Calculated properties

Within PBEsol, SrGa2S4 [I422] is found to have a median energy of optical transitions of 6.014 eV. Within PBEsol+DMFT, a neutral K-on-La antisite in KLaFe2O6 [P4/mmm] (40-atom cell) is found to have a maximum dynamically screened moment of a d shell in the paramagnetic state of 3.532 μ_B and a largest instantaneous d-shell moment m$_{inst}$ of 3.726 μ_B. Within rev-vdW-DF2, the (010) surface of ordered Sc$_2$S$_{2.5}$Se$_{0.5}$ [C2/m] (slab thickness = 5.5 Å) (remark: doubtful: it includes the strain energy of another functional's geometry) is found to have a surface energy of 0.97 J m⁻². A cadmium atom occupying a zinc lattice site in PtSrZn [Pnma] (doped with 12.5% cadmium) was studied in r2SCAN, where its unit-cell parameter a equals 7.445 Å, its length of lattice vector b equals 4.533 Å, its c lattice constant equals 7.849 Å, its average distance from the dopant site to its 4 nearest neighbors equals 2.810 Å and its atomic volume change ΔΩ/Ω$_0$ equals 1.502 %. The (010) surface of AgBi$_2$ClS$_3$ [P2$_1$/m] (slab thickness = 9.9 Å) was studied in LAK, where its ionisation energy equals 5.38 eV. The (100) surface of Al$_2$Au$_2$Zr [P4/nmm] (slab thickness = 8.1 Å) was studied in HSE06, where its calculated energy gap equals 0.00 eV. Within HISS, a neutral S vacancy (site 4 of 4) in In3Ga3S8 [Imm2] (28-atom cell) (remark: doubtful: the average over energy may be far from the value at the Fermi level itself, and can even change the other way) is found to have a mean density of states in a window of roughly ±0.4 eV centred on E$_F$ of 0.152 states/eV per atom. Within MS2, a carbon atom occupying a nitrogen lattice site (site 3 of 8) in ordered In$_{0.5}$Al$_{0.5}$N [Pm] (sublattice concentration 1/16) is found to have a total magnetic moment per cell of 1 μ_B and a maximum atom-resolved spin moment of 0.271 μ_B. A neutral rhodium-on-copper antisite (site 2 of 3) in Cu$_5$Rh$_3$ [R-3m] (supercell of 32 atoms, under copper-rich conditions) was studied in r²SCAN+SOC (remark: doubtful: it includes the strain energy of another functional's geometry), where its E$_{form}$ equals -0.15 eV. Within PBEsol, a (001) film of Fe2Ir5Ni2 (about 11 Å thick (on the ordered crystal's own axes), with Mn for the outermost Fe) is found to have a mean density of states in a window of roughly ±0.2 eV centred on E$_F$ of 1.210 states/eV per atom, a spin polarization near the Fermi level of 11.09 % and a maximum atom-resolved spin moment of 3.526 μ_B. Within PBEsol, Mo2Ga2C [P63/mmc] is found to have a mean density of states in a window of roughly ±0.4 eV centred on E$_F$ of 0.406 states/eV per atom, an arithmetic mean of the Voigt and Reuss shear moduli of 92.24 GPa, a polycrystalline Young's modulus (Hill) of 234.2 GPa, a c$_{11}$ of 270.4 GPa, a c$_{12}$ of 77.36 GPa and a c$_{13}$ of 122.8 GPa. Within PET-OMAD-S (machine-learned potential), Ga$_3$LaRh [I4mm] is found to have an E$_{form}$ of -0.71 eV/atom. A (10-11) surface slab of CCr$_2$Pd$_2$ (about 7 Å thick, orientation given in the ordered crystal's axes, with iron in place of the outermost chromium) was studied in HSEsol, where its magnetic moment per atom equals 1.06 μB per atom. Within PBEsol, Cu$_2$Ni$_3$Ru$_2$ [R-3m] is found to have a unit-cell parameter a of 2.580 Å and a c lattice constant of 42.92 Å. Within r2SCAN, AlGa$_2$Ir$_3$ [P4/mmm] (remark: doubtful: the average over energy may be far from the value at the Fermi level itself, and can even change the other way) is found to have a mean density of states in a window of roughly ±0.4 eV centred on E$_F$ of 0.382 states/eV per atom. Al$_2$NbRh [P4/mmm] was studied in r²SCAN+D3(BJ)-ATM, where its mean density of states in a window of roughly ±0.2 eV centred on E$_F$ equals 0.354 states/eV per atom and its avg. Fermi velocity v$_F$ equals 5.232 10⁵ m/s. Within r2SCAN, a neutral cobalt-on-tin antisite (6-fold site) in Co$_3$Sn$_2$ [R-3m] (supercell of 30 atoms, under cobalt-rich conditions) is found to have an E$_{form}$ of 1.22 eV. Within r2SCAN, a phosphorus dopant on a carbon site in CMn₂Zn [R3̄m, rhombohedral] (1 of 7 replaced) is found to have a substitution energy E$_{sub}$ of 1.07 eV. A hafnium atom occupying a strontium lattice site (9-fold site) in InIr$_2$SiSr$_2$ [P4mm] (sublattice concentration 1/8) was studied in r2SCAN, where its substitution energy E$_{sub}$ equals 0.59 eV. Within r2SCAN, Au substituting for Cu (site 2 of 2) in MgCu2Zn10 [P-1] (1 in 4) is found to have a substitution energy E$_{sub}$ of -0.14 eV. Within r2SCAN, the (100) surface of CaPtAuAl2 [P4/nmm] (8.6 Å film) (remark: doubtful) is found to have a mean density of states in a window of roughly ±0.2 eV centred on E$_F$ of 0.554 states/eV per atom. Within r2SCAN, a molybdenum atom occupying a cobalt lattice site in β-AlCo (sublattice concentration 1/16) is found to have a mean density of states in a window of roughly ±0.4 eV centred on E$_F$ of 0.446 states/eV per atom. A neutral platinum-on-silicon antisite in CaPt$_2$SiZn [P4/nmm] (30 atoms/cell) was studied in HSE12, where its mean density of states in a window of roughly ±0.4 eV centred on E$_F$ equals 0.321 states/eV per atom. Within PBEsol, Sn4Ge10SiC [P1] is found to have a cell volume per atom of 23.7 Å^3/atom. A (100) surface slab of CoRh$_2$W (~8 Å slab cut parallel to the {0001} planes of the hexagonal parent structure) was studied in PBEsol, where its magnetic moment per atom equals 0.23 μB per atom. Within r2SCAN, Cu$_2$Hf$_3$Ir$_4$Zr$_3$ [C2/m] (remark: doubtful: the cell and its end members may not have kept one structure) is found to have an energy relative to the composition-weighted average of Zr$_3$Ir$_2$Cu and Hf$_3$Ir$_2$Cu in their Cmmm forms of 3.616 meV atom⁻¹. Within r²SCAN+D3(BJ)-ATM, Si substituting for Bi in K2AuBi [Cmcm] (1 in 8) is found to have a total magnetic moment per cell of 1 μ_B and a maximum atom-resolved spin moment of 0.216 μ_B. Within HSE06, Al$_5$Co$_2$Ti [P2/m] is found to have a cell volume per atom of 13.7 Å^3/atom. Within BEEF-vdW, As substituting for Sn (site 2 of 2) in Sn3Te4 [R-3m] (1 in 12) is found to have a mean density of states in a window of roughly ±0.4 eV centred on E$_F$ of 0.493 states/eV per atom. Within HSE06, Ga substituting for Zn in Zn2SbNi3O8 [R-3m] (1 in 4) (remark: not the ground state) is found to have a mean density of states in a window of roughly ±0.4 eV centred on E$_F$ of 0.134 states/eV per atom, a spin polarization near the Fermi level of 99.90 %, a total magnetic moment per cell of 11 μ_B and a maximum atom-resolved spin moment of 1.665 μ_B. Within AM05, MgS$_2$SeZn$_2$ [P3m1] is found to have a calculated largest energy gap near the Fermi level of 1.791 eV and a calculated energy of the lowest unoccupied state relative to the highest occupied state of 1.791 eV. Within PBEsol, a silver atom occupying a palladium lattice site (12-fold site) in La$_3$Pd$_5$Si [C2/m] (sublattice concentration 1/20) is found to have a substitution energy E$_{sub}$ of 0.96 eV.